Simulation summary

Q: What does r2SCAN meta-GGA give for S on P's site next to interstitial H in zinc-blende InP [F-43m] (charge 0, C3v symmetry, atom: the defect's H, with 1 In as neighbours) (remark: the structure may be metastable in r2SCAN)?
A: The largest eigenvalue of the on-site force-constant matrix (all other atoms held fixed) is 6.56 eV/Å², the on-site force constant along the intermediate principal axis (all other atoms fixed) is 1.80 eV/Å², the smallest eigenvalue of the on-site force-constant matrix with all other atoms held fixed is 1.79 eV/Å² and the E_ZP(H) − E_ZP(D) in the harmonic approximation is 49 meV.

Q: What does r2SCAN meta-GGA give for the gallium-carbon pair (GaAl–CO) in α-aluminium oxide (charge +3, C1 symmetry, atom: the defect's C, with 2 O, 1 Ga and 2 Al as neighbours)?
A: The largest eigenvalue of the on-site force-constant matrix (all other atoms held fixed) is 35.8 eV/Å², the on-site force constant along the intermediate principal axis (all other atoms fixed) is 26.7 eV/Å² and the smallest eigenvalue of the on-site force-constant matrix with all other atoms held fixed is 14.9 eV/Å².

Q: What does r2SCAN meta-GGA give for the nitrogen-aluminum pair (N_i–Al_Ga) in gallium(III) nitride (GaN) (charge +1, Cs symmetry, atom: the defect's N, with 1 N, 1 Al and 1 Ga as neighbours)?
A: The largest eigenvalue of the on-site force-constant matrix (all other atoms held fixed) is 63.2 eV/Å², the on-site force constant along the intermediate principal axis (all other atoms fixed) is 18.4 eV/Å² and the smallest eigenvalue of the on-site force-constant matrix with all other atoms held fixed is 4.14 eV/Å².

Q: What does r2SCAN meta-GGA give for the sodium-copper pair (NaZn–CuZn) in zinc(II) oxide (ZnO) (charge 0, Cs symmetry, atom: the defect's Na, with 4 O as neighbours)?
A: The largest eigenvalue of the on-site force-constant matrix (all other atoms held fixed) is 6.89 eV/Å², the on-site force constant along the intermediate principal axis (all other atoms fixed) is 6.60 eV/Å² and the smallest eigenvalue of the on-site force-constant matrix with all other atoms held fixed is 5.97 eV/Å².

Q: What does r2SCAN meta-GGA give for a complex of a vanadium dopant on a silicon site and a magnesium dopant on a silicon site in 4H-silicon carbide (4H polytype, charge 0, Cs symmetry, atom: the defect's Mg, with 4 C as neighbours) (remark: a nearby empty level may soften the modes too much)?
A: The largest eigenvalue of the on-site force-constant matrix (all other atoms held fixed) is 13.5 eV/Å², the on-site force constant along the intermediate principal axis (all other atoms fixed) is 10.7 eV/Å² and the smallest eigenvalue of the on-site force-constant matrix with all other atoms held fixed is 9.72 eV/Å².

Task: estimate the r2SCAN meta-GGA result for a vacancy of Ga next to interstitial H in zinc-blende GaAs [F-43m] (charge -2, C3v symmetry, atom: the defect's H, with 1 As as neighbours).
Answer: largest eigenvalue of the on-site force-constant matrix (all other atoms held fixed) 17.2 eV/Å², on-site force constant along the intermediate principal axis (all other atoms fixed) 1.01 eV/Å², smallest eigenvalue of the on-site force-constant matrix with all other atoms held fixed 1.00 eV/Å² and E_ZP(H) − E_ZP(D) in the harmonic approximation 57 meV